First-principles data

| compound | symmetry | system | method | remark | result |
|---|---|---|---|---|---|
| amorphous TiO2 film surface with an areal OH density of 4.1/nm² | - | reaction O-H* + Hf(NMe2)4 → O-Hf(NMe2)3* + HNMe2 (Hf(NMe2)4 = tetrakis(dimethylamido)hafnium) at a full inhibitor layer of acetic acid (bound by AcOH + OH* → C2H3O2* + H2O; 4.1 per nm²), less one molecule per cell,, 10 Pa gas pressure, 1.46 nm² cell | transition-state theory on rev-vdW-DF2//r²SCAN+rVV10 | not checked against measurements; from a constrained structure, not a true saddle; one patch of a glass that a learned potential made; with estimated vibrations | lg(r_net / s⁻¹) per site, competing pathways excluded, T = 150 °C 4.1; lg(r_net / s⁻¹) per site, competing pathways excluded, T = 250 °C 3.3; lg(r_net / s⁻¹) per site, competing pathways excluded, T = 350 °C 1.9 |
| gaseous RuI2⁻ | - | anion of: ruthenium diiodide | ωB97M-V//ωB97X-D3(BJ) | - | ground-state spin multiplicity (2S + 1) 4 |
| gas-phase abstraction from IrH(CO)4 by CH3 to form Ir(CO)4 and CH4 | - | - | transition-state theory with Eckart tunneling on PW6B95-D3(BJ)//ωB97X-D3(BJ) | not checked against measurements; strong spin-orbit coupling is left out | log₁₀ of the rate coefficient in cm³ molecule⁻¹ s⁻¹ at 100 °C in the high-pressure limit -12.8; log₁₀ of the rate coefficient in cm³ molecule⁻¹ s⁻¹ at 200 °C in the high-pressure limit -12.8; log₁₀ of the rate coefficient in cm³ molecule⁻¹ s⁻¹ at 300 °C in the high-pressure limit -12.7; log₁₀ of the rate coefficient in cm³ molecule⁻¹ s⁻¹ at 400 °C in the high-pressure limit -12.7 |
| amorphous Al2O3 film surface with an areal OH density of 7.2/nm² | - | reaction O-H* + Ru(tmm)(CO)3 → O-Ru(CO)3(tmm·H)* (Ru(tmm)(CO)3 = tricarbonyl(trimethylenemethane)ruthenium) at a full inhibitor layer of bis(dimethylamino)dimethylsilane (bound by SiMe2(NMe2)2 + H* → SiC4H12N* + C2H7N; 1.8 per nm²), 1.11 nm² periodic slab model | ωB97M-V//r²SCAN+rVV10 | not checked against measurements; one patch of a glass that a learned potential made; the slab has a lower form | reaction energy to the adsorbed products, relative to the separated reactants 0.49 eV |
| amorphous In-Ga-Zn oxide (In:Ga:Zn = 1:3:2) | - | In atom (with a share of the trapped electrons; neighbours O at 2.23, 2.36 and 2.37 Å; nearest metal Ga at 3.01 Å; 3.85 Å from the defect) at interstitial H (charge -1; as a hydroxyl; nearest metals Ga at 2.4 Å, Ga at 2.5 Å, Ga at 2.5 Å, Ga at 2.7 Å and In at 3.3 Å) | HSE06 ΔSCF on r²SCAN geometries | not checked against measurements; a learned potential made the glass; it may ionize in a larger cell; metals trap two of the electrons, and in HSE06 such forms are almost never as stable as charge +1; without the cell's charged background, about 0.2 eV higher per unit of positive charge | EB(In 3d) − ⟨EB(In 3d, defect-free film)⟩ -0.94 eV |
| the reaction CH2C(O)O* → CH2* + CO2* on Ru(0001) | - | - | optB88-vdW//rev-vdW-DF2 | not checked against measurements | reaction energy relative to isolated adsorbed species, without coadsorbate interactions 0.40 eV |
| α-Si3N4 | - | phosphorus substituting for nitrogen (P_N), Wyckoff position 6c, coordinated by 3 Si at an average distance of 1.73 Å | r2SCAN meta-GGA | may be far off, from a poor partition | Q_Bader(P), q = +2 -0.83 e; Q_Bader(P), q = +1 -1.60 e; Q_Bader(P), q = 0 -2.08 e; Q_Bader(P), q = -2 -2.04 e |
| adsorbed Hf(HN(CH3)2)(NH) on the mixed Hf–N-terminated (100) facet of HfN | - | - | r²SCAN+rVV10//rev-vdW-DF2 | the same calculation in rev-vdW-DF2 missed its lab check; the program warned about an electronic state | formation energy (reference phases: Hf(s), CH4(g), NH3(g), H2(g)) 0.59 eV |
| the aqueous cleavage of the Si-O bond of Si(OH)F2-OSiH3 (a cluster model of SiO2) by F⁻ with NH4⁺ | - | 3 further explicit waters, etchant at 1 mol/L, its parts already together, associative path | ωB97M-V/C-PCM//B3LYP-D4 | this method missed its lab check; the change with temperature is unreliable | log10 of the reaction rate per bond in 1/s from the Eyring equation at 80 °C with the preassociated etchant complex at 1 M 2.4 |
| (111)-oriented diamond with hydrogen termination (one H per topmost C) | - | band of the symmetric C-H stretch of CH3 bonded to Si (3 modes per cell) at the reacting site after the step C-H* + SiMe3(NMe2) → C-SiMe3* + HNMe2, slab model with a cell area of 0.9 nm² | r²SCAN+rVV10 | the product may have lower forms | intensity-weighted mean harmonic frequency 3003 cm-1; anharmonicity-corrected wavenumber (Morse model) 2873 cm-1; harmonic wavenumber with deuterium substituted for hydrogen 2158 cm-1 |
| wet-etch reaction in which aqueous OH⁻ breaks the Si-Si bond of silicon modeled as a SiH2(OH)-Si(SiH3)3 cluster | - | explicit solvation by 3 further H2O, 1 mol dm⁻³ etchant, by an associative mechanism | PBE0-D3(BJ)/SMD//B3LYP-D4 | this method missed its lab check | ΔG‡ at 25 °C (maximum rise in G from the reactants or any prior minimum) 64.2 kJ/mol; log10 of the reaction rate per bond in 1/s from the Eyring equation at 25 °C with 1 M etchant 1.5 |
| amorphous InGaZnO4 | - | O atom (bonded to 1 Ga and 2 Zn; 4.00 Å from the defect) at an O vacancy holding one H (charge -1; as H on metal; the missing O was bonded to 1 Ga and 2 Zn; nearest metals Ga at 1.7 Å, Zn at 1.9 Å, Zn at 2.1 Å, Ga at 3.2 Å and Ga at 3.6 Å) | r2SCAN meta-GGA | not checked against measurements; a learned potential made the glass; it may ionize in a larger cell; metals trap two of the electrons, and in HSE06 such forms are almost never as stable as charge +1; without the cell's charged background, about 0.2 eV higher per unit of positive charge; with the core hole its sign may differ | initial-state O 1s core-level shift (CLS) from the mean O binding energy in the defect-free film -0.40 eV; initial-state O 1s core-level shift (CLS) from the same atom's binding energy in the pristine structure -0.05 eV |
| pair of neutral Si and Kr atoms in vacuum | - | lowest-energy spin-unrestricted solution found | scalar-relativistic r²SCAN | - | net number of unpaired spins at a separation of 0.2 Å 0.00; net number of unpaired spins at a separation of 0.25 Å 4; net number of unpaired spins at a separation of 0.3 Å 4; net number of unpaired spins at a separation of 0.35 Å 4; net number of unpaired spins at a separation of 0.4 Å 4; net number of unpaired spins at a separation of 0.45 Å 4 |
| hydroxylated monoclinic ZrO2(-111) surface (4.5 bridging OH/nm²) | - | F atom (bonded to Zr of the surface; one of 2 alike) of reacted XeF2 (split into Xe (with no bond to the surface) and 2 × F (on Zr)), θ = 0.75 nm⁻² | PBEsol ΔSCF on r²SCAN+rVV10 geometries | not checked against measurements; other products may be lower | ΔBE(F 1s) vs. F bonded to Xe in XeF2(g) -3.15 eV |
| Mo(cyclo[CCHCHCHCHCH])(CO)3 adsorbed on Mo(110) precovered with 11.4 O per nm² | - | periodic surface cell of 1.75 square nanometres | r²SCAN+rVV10//rev-vdW-DF2 | the same calculation in rev-vdW-DF2 missed its lab check on clean surfaces; the layer has a lower arrangement that the search missed | formation energy (reference phases: Mo(s), CH4(g), H2O(g), H2(g)) 12.96 eV; E_ads − E_ads(clean surface), positive if weaker 4.24 eV |
| Ti-N cleavage by F⁻(aq) in TiF3-NH2 (oxidized Ti nitride surface, cluster model) | - | 3 additional explicit waters, etchant concentration 1 mol/L, via initial coordination of the entering group to the metal | DLPNO-CCSD(T)/CBS//B3LYP-D4 plus ωB97M-V/SMD solvation | this method missed its lab check; includes the metal's uptake of water; the metal may hold too few waters | free energy of the pre-reaction complex with respect to the isolated reactants at 25 °C -109.2 kJ/mol; free energy of the Ti–F bond-forming transition state TS1 relative to the isolated reactants at 25 °C -60.7 kJ/mol; ΔG of the intermediate vs. separated reactants (bond intact, new ligand other than H2O on the metal, 25 °C) -133.5 kJ/mol; ΔG(isolated reactants → transition state 2) for cleavage of the Ti–N bond at 25 °C -90.6 kJ/mol; ΔG(separated reactants → product complex) at 25 °C -139.6 kJ/mol |
| V_Hf on the Hf/Si-terminated (110) surface of FeB-type HfSi | - | without surface reconstruction | RPBE | not checked against measurements; another, rearranged cut of this plane is lower; this ideal face wouldn't be stable in equilibrium | ΔEf^eff vs. stoichiometric bulk at 300 °C -0.20 eV |
| gas-phase abstraction from AlF3 by SiCl3 to form AlF2 and SiCl3F | - | - | CCSD(T)//ωB97X-D3(BJ) | the same calculation in ωB97M-V missed its lab check on activation energies; a lower saddle may exist | H(TS) − H(separated reactants) at 298 K on the doublet (S = 1/2) surface 26.0 kJ/mol |
| gas-phase ion-pair dissociation e⁻ + MoH2F3 → MoHF3⁺ + H⁻ + e⁻ | - | - | PBE0-D3(BJ)//ωB97X-D3(BJ) | not checked against measurements | reaction threshold energy from thermochemistry at 0 K 10.62 eV |
| gas-phase reaction MoI3 + SiH4 → MoHI2 + SiH3I | - | - | transition-state theory on CCSD(T)//PBE0-D3(BJ) | not checked against measurements; the saddle lies below the separated products; oxidative addition wasn't searched | log10 k_eff (s⁻¹) per molecule at 100 Pa co-reactant pressure and 200 °C -2.9; log10 k_eff (s⁻¹) per molecule at 100 Pa co-reactant pressure and 300 °C -1.9; log10 k_eff (s⁻¹) per molecule at 100 Pa co-reactant pressure and 400 °C -1.2 |
| amorphous SiO2 with 4.1 OH per nm² | - | reaction [C4H12NSi]* + Mo(PhEt)2 → [C4H12NSi]Mo(PhEt)* + PhEt (Mo(PhEt)2 = bis(ethylbenzene)molybdenum) at a full inhibitor layer of bis(dimethylamino)dimethylsilane (bound by SiMe2(NMe2)2 + H* → SiC4H12N* + C2H7N; 2.1 per nm²), 1.45 nm² cell | r²SCAN+rVV10 | not checked against measurements; from a constrained structure, not a true saddle; one patch of a glass that a learned potential made; the slab has a lower form | ETS relative to the separated reactants 1.16 eV; ETS − EIS, with the adsorbed state as initial state (IS) 1.89 eV |
| hydroxylated wurtzite ZnO(0001), with 5.6 bridging OH per nm² | - | surface O atom (bonded to H and Zn, and to In of the adsorbate; donating an H bond to O; 0.6 Å above the adsorbate-free surface's top heavy atom; one of 2 alike) beside reacted InMe3 (split into C2H6In (on O) and CH3 (on Zn)), coverage 0.92 per nm² | r²SCAN ΔSCF on r²SCAN+rVV10 geometries | its lab check passed, but had no case like this; the slab has an unscreened polarization field; the slab's own field lowers the top's lines by roughly 0.2 eV against the substrate's; other products may be lower | O 1s XPS peak position on a binding-energy scale zeroed at the adsorbate-free surface's vacuum level and calibrated with one measured line 534.25 eV; ΔEB(O 1s) relative to the substrate line 0.97 eV; initial-state component of the O 1s binding energy shift with respect to the substrate line -0.09 eV |
| Si-O scission by OH⁻(aq) in SiF3-OSi(CH3)3 (silylated oxide/low-k cluster model) | - | explicit solvation by 3 further H2O, 1 mol dm⁻³ etchant, by an associative mechanism | ωB97M-V/C-PCM//B3LYP-D4 | this method missed its lab check | ΔG(separated reactants → product complex) at 25 °C -57.9 kJ/mol |
| amorphous InZnO_x (In/Zn = 1/3) | - | Zn atom (bonded to 4 O; 3.84 Å from the defect) at interstitial H (charge -1; as H on metal; nearest metals Zn at 1.6 Å, Zn at 1.8 Å, In at 2.2 Å, Zn at 2.6 Å and Zn at 3.4 Å) | r2SCAN meta-GGA | not checked against measurements; a learned potential made the glass; usually not the lowest form at this charge; includes a lasting rearrangement of the glass; without the cell's charged background, about 0.2 eV higher per unit of positive charge; with the core hole its sign may differ | initial-state Zn 1s core-level shift (CLS) from the mean Zn binding energy in the defect-free film -0.35 eV; initial-state Zn 1s core-level shift (CLS) from the same atom's binding energy in the pristine structure -0.01 eV |
| the reaction SiH2N(C(CH3)(NCH(CH3)2))(CH(CH3)2)* → iPr-amd* + SiH2* on Co/Si-terminated CoSi(100) | - | iPr-amd: N,N'-diisopropylacetamidinate | RPBE//rev-vdW-DF2 | not checked against measurements | reaction energy relative to isolated adsorbed species, without coadsorbate interactions -0.51 eV |
| BN | F-43m | coherent twin boundary on (111), a rotation twin, under 3% compressive strain along the plane's normal, counting the work against that constant stress | r2SCAN meta-GGA | not checked against measurements | fault energy per unit area 160 mJ/m² |
| ZrO2:La (Pca2₁, 6.25% cation-site substitution, 1.56% of O sites vacant for charge balance) | - | (111) film, +1% biaxial strain, one Zr30La2O63 SQS | r²SCAN+rVV10 | not checked against measurements | direction-averaged clamped-strain static permittivity 27.8; film k value (static, out-of-plane, fixed strain) 27.3; mean optical dielectric constant 5.01; εaa(0) at fixed strain, a being the long axis 23.0; b-axis static k value at fixed strain 28.7; static k value along the polar c axis at fixed strain 31.7 |
| NiAl | Pm-3m | Hf substituting for Al at the (110) antiphase boundary, fault vector 1/2[1-11], slid laterally off the ideal configuration | r2SCAN meta-GGA | - | Q_Bader(Hf), site nearest the fault plane 1.41 e; nearest-neighbor distance of Hf on the site nearest the fault plane 2.518 Å; Bader charge on Hf in the bulk-like region far from the fault 1.49 e; nearest-neighbor distance of Hf far from the fault 2.545 Å; defect relaxation volume away from the fault, in the bulk-like region 9.4 Å3 |
| amorphous In-Ga-Zn-O (In:Ga:Zn = 2:1:2) | - | O atom (neighbours Ga at 1.85 Å (which has 4 O), Ga at 1.87 Å (4 O), Zn at 2.09 Å (3 O); 3.16 Å from the defect) at an O vacancy (charge 0; the missing O was bonded to 1 In, 1 Ga and 2 Zn; nearest metals Zn at 1.6 Å, Ga at 1.8 Å, Zn at 1.8 Å, In at 2.9 Å and Zn at 3.4 Å) | HSE06 ΔSCF on r²SCAN geometries | not checked against measurements; a learned potential made the glass | EB(O 1s) − ⟨EB(O 1s, defect-free film)⟩ 0.11 eV |
| HfO2/SiO2 gate stack on Si(001) | - | Si atom (bonded to 4 O at 1.60 to 1.68 Å; 2.6 Å into the amorphous SiO2 from the SiO2/HfO2 interface nearest the channel's lower face) in a stack | r²SCAN ΔSCF on HSE06 geometries | atoms' shifts narrowly missed their lab check; one small model of the interface; the frozen core made Si's shifts 12% too large in test molecules; includes this model's interface dipole | silicon 2p binding energy minus its average over the interior of the Si layer 4.70 eV |
| wurtzite AlN | P63mc | carbon substituting for aluminum (C_Al), charge state -1, off-center C, phonon-carrier scattering neglected, directionally averaged | r²SCAN + T-matrix and Boltzmann transport | this method missed its lab check on dopants that give free carriers; the defect's scattering is probably a little low | lattice heat conductivity for 1 × 10¹⁷ defects per cubic centimetre at 300 K 344 W/mK; 300 K lattice thermal conductivity at a defect density of 1E18 cm-3 339 W/mK; lattice thermal conductivity κl (300 K, 1e19 defects/cm³) 303 W/mK; kph (300 K, defect conc. 1e20 cm⁻³) 181 W/mK; phonon thermal conductivity at 300 K and a defect density of 1 × 10²¹ cm⁻³ 69.3 W/mK |
| gas-phase ion-pair formation e⁻ + GeCl2(NHMe2) → GeCl2⁻ + HNMe2⁺ + e⁻ | - | - | ωB97M-V//ωB97X-D3(BJ) | not checked against measurements | reaction threshold energy from thermochemistry at 0 K 7.91 eV |